First-principles data

Cs3YSc2Te6 (C2/m) / r2SCAN+rVV10 / Te 5p PDOS per atom integrated over occupied states: 4.9 / mean energy of the filled tellurium 5p states measured from the valence band edge: -1.86 eV